Simulation summary

compound, case, method, remark, ECN of Si, average bond length lav of Si [Å], ECN of Zr, average bond length lav of Zr [Å], ECN of O, average bond length lav of O [Å]
"tetragonal ZrO2:Si (P42/nmc, Si at 6.25% of cations)", "epitaxially strained to the (001) plane of the polar phase at -1% biaxial strain, in its own lowest-energy orientation, single Zr30Si2O64 SQS", r2SCAN+rVV10, "the tetragonal cell is distorted, and is tetragonal only on average", 4.0, 1.669, 6.4, 2.132, 3.0, 2.074